Simulation summary

Q: What does r²SCAN give for the v_Hf–Cᵢ center in hafnium disilicide (Cmcm, No. 63) (remark: not checked against measurements)?
A: The formation energy relative to that of C's most stable site (extreme Hf-rich limit, where a native defect costs no energy) is 1.80 eV, the formation energy relative to that of C's most stable site (extreme Si-rich limit, where a native defect costs no energy) is 0.00 eV and the formation energy relative to that of C's most stable site (chemical potentials midway between their two extremes) is 0.42 eV.

Task: estimate the RPBE result for the v_Rh–Cᵢ center in Rh₂Si (Pnma, No. 62) (vacant Rh 4c position whose closest neighbor is Si, 2.39 Å away) (remark: not checked against measurements).
Answer: formation energy relative to that of C's most stable site (extreme Rh-rich limit, where a native defect costs no energy) 2.99 eV, formation energy relative to that of C's most stable site (extreme Si-rich limit, where a native defect costs no energy) 0.28 eV and formation energy relative to that of C's most stable site (chemical potentials midway between their two extremes) 1.04 eV

Q: What does RPBE give for the rearranged defect that replaces one Au with C in AlAu (P2₁/m, No. 11) (beta = 92°) (remark: not checked against measurements; a lower pair with a displaced host atom isn't counted)?
A: The formation energy relative to that of C's most stable site (extreme Au-rich limit, where a native defect costs no energy) is 0.03 eV, the formation energy relative to that of C's most stable site (extreme Al-rich limit, where a native defect costs no energy) is 0.03 eV and the formation energy relative to that of C's most stable site (chemical potentials midway between their two extremes) is 0.03 eV.

Task: estimate the r²SCAN result for a Cᵢ center in rhodium silicide (P2₁3, No. 198) (remark: not checked against measurements).
Answer: formation energy relative to that of C's most stable site (extreme Si-rich limit, where a native defect costs no energy) 0.41 eV

Q: What does GGA-PBEsol give for the v_Zr–Cᵢ center in zirconium trialuminide (Pm-3m, No. 221) (remark: not checked against measurements)?
A: The formation energy relative to that of C's most stable site (extreme Al-rich limit, where a native defect costs no energy) is 0.08 eV, the formation energy relative to that of C's most stable site (extreme Zr-rich limit, where a native defect costs no energy) is 1.43 eV and the formation energy relative to that of C's most stable site (chemical potentials midway between their two extremes) is 0.76 eV.